DFT results

[LAK on r2SCAN geometries] amorphous InGaZnO4 with a low mass density of 4.75 g cm⁻³, In atom (bonded to 4 O; 3.15 Å from the defect) at an O vacancy holding one H (charge -1; as H on metal; the missing O was bonded to 1 In, 1 Ga and 2 Zn; nearest metals Zn at 1.7 Å, Ga at 2.0 Å, Zn at 2.3 Å, In at 2.5 Å and Zn at 3.2 Å) (remark: such values missed their lab check, which had only other elements; a learned potential made the glass; it may ionize in a larger cell; metals trap two of the electrons, and in HSE06 such forms are almost never as stable as charge +1): ¹¹⁵In NQCC (C_Q) = -309 MHz
[DFT-r2SCAN] a-InGaZnO (In:Ga:Zn = 2:1:1), In atom (bonded to 6 O at 2.09 to 2.61 Å), no defects, quench #2 (remark: such values missed their lab check, which had only other elements; a learned potential made the glass): ¹¹⁵In NQCC (C_Q) = 157 MHz, EFG asymmetry parameter η = 0.25
[LAK on r2SCAN geometries] a-InGaZnO (In:Ga:Zn = 4:2:3), In atom (with a share of the trapped electrons; neighbours O at 2.08, 2.20, 2.34 and 2.37 Å; nearest metal In at 2.94 Å; 1.63 Å from the defect) at an O vacancy (charge 0; the missing O was bonded to 3 In; nearest metals In at 1.6 Å, In at 2.0 Å, In at 2.2 Å, Ga at 3.0 Å and Zn at 3.2 Å) (remark: such values missed their lab check, which had only other elements; a learned potential made the glass): ¹¹⁵In NQCC (C_Q) = -253 MHz, EFG asymmetry parameter η = 0.46
[LAK on r2SCAN geometries] a-InGaZnO (In:Ga:Zn = 1:3:2), In atom (bonded to 6 O; 3.88 Å from the defect) at an O vacancy holding one H (charge +1; as H on metal; the missing O was bonded to 1 Ga and 3 Zn; nearest metals Ga at 1.7 Å, Zn at 2.1 Å, Zn at 2.1 Å, Zn at 2.3 Å and Ga at 3.0 Å) (remark: such values missed their lab check, which had only other elements; a learned potential made the glass): ¹¹⁵In NQCC (C_Q) = 279 MHz
[DFT-r2SCAN] a-InGaZnO (In:Ga:Zn = 10:1:1), In atom (bonded to 4 O; 3.87 Å from the defect) at interstitial H (charge -1; as H on metal; nearest metals In at 1.9 Å, In at 2.2 Å, In at 2.6 Å, In at 3.2 Å and In at 3.3 Å) (remark: such values missed their lab check, which had only other elements; a learned potential made the glass; usually not the lowest form at this charge): ¹¹⁵In NQCC (C_Q) = 119 MHz, EFG asymmetry parameter η = 0.65
[LAK on r2SCAN geometries] amorphous indium-gallium oxide (1:2 In:Ga), In atom (bonded to 6 O at 2.17 to 2.26 Å), no defects, quench #2 (remark: such values missed their lab check, which had only other elements; a learned potential made the glass): ¹¹⁵In NQCC (C_Q) = 135 MHz
[DFT-r2SCAN] a-InGaZnO (In:Ga:Zn = 4:1:1), In atom (bonded to 5 O; 2.72 Å from the defect) at interstitial H (charge +1; as a hydroxyl; nearest metals Ga at 2.4 Å, In at 2.7 Å, In at 2.7 Å, Ga at 2.9 Å and Ga at 3.1 Å) (remark: such values missed their lab check, which had only other elements; a learned potential made the glass): ¹¹⁵In NQCC (C_Q) = -130 MHz, EFG asymmetry parameter η = 0.66
[LAK on r2SCAN geometries] amorphous In-Ga-Zn oxide (In:Ga:Zn = 3:1:2), In atom (bonded to 5 O; 3.07 Å from the defect) at interstitial H (charge +1; as a hydroxyl; nearest metals Zn at 2.5 Å, In at 2.7 Å, Ga at 2.8 Å, Ga at 3.0 Å and In at 3.1 Å) (remark: such values missed their lab check, which had only other elements; a learned potential made the glass; the structure isn't a minimum in HSE06): ¹¹⁵In NQCC (C_Q) = 239 MHz
[HSE06 on r2SCAN geometries] amorphous In-Zn oxide (In:Zn = 2:1), In atom (bonded to 5 O; 2.54 Å from the defect) at an O vacancy holding two H (charge +2; as one H on metal and a hydroxyl; the missing O was bonded to 4 In; nearest metals In at 2.1 Å, In at 2.2 Å, In at 2.7 Å, In at 3.1 Å and In at 3.5 Å) (remark: such values missed their lab check, which had only other elements; a learned potential made the glass): ¹¹⁵In NQCC (C_Q) = -373 MHz
[DFT-r2SCAN] amorphous indium-zinc oxide (1:1 In:Zn), In atom (bonded to 5 O at 2.08 to 2.42 Å), no defects, quench #2 (remark: such values missed their lab check, which had only other elements; a learned potential made the glass): ¹¹⁵In NQCC (C_Q) = 175 MHz, EFG asymmetry parameter η = 0.50
[r2SCAN with semicore states] a-InGaZnO (In:Ga:Zn = 3:1:1), In atom (bonded to 6 O at 2.09 to 2.57 Å), no defects, quench #3 (remark: such values missed their lab check, which had only other elements; a learned potential made the glass): ¹¹⁵In NQCC (C_Q) = 108 MHz
[LAK on r2SCAN geometries] amorphous indium-gallium oxide (3:1 In:Ga), In atom (bonded to 6 O; 3.85 Å from the defect) at an O vacancy holding two H (charge +2; as one H on metal and a hydroxyl; the missing O was bonded to 2 In and 2 Ga; nearest metals Ga at 2.0 Å, In at 2.2 Å, Ga at 2.2 Å, In at 2.7 Å and Ga at 3.4 Å) (remark: such values missed their lab check, which had only other elements; a learned potential made the glass): ¹¹⁵In NQCC (C_Q) = -207 MHz